Compound & Space group & Theory & Holes' onset of fast impact ionisation by G0W0 [eV] & Lifetime of electrons 15 eV above the conduction bottom by G0W0 [fs] & Calculated band gap by G0W0, as the ionisation rates use it [eV] \\
\hline
monoclinic Bi$_2$HfO$_4$Se & P2$_1$/c, monoclinic & G₀W₀@r²SCAN & 5.6 & 0.82 & 1.84 \\